Calculated properties

cubic barium magnesium oxide Ba3MgO (Pm-3m, no. 221) ((001) biaxial strain, ε = -2%) was studied in SOGGA, where its mean atomic volume equals 32 Å³ per atom.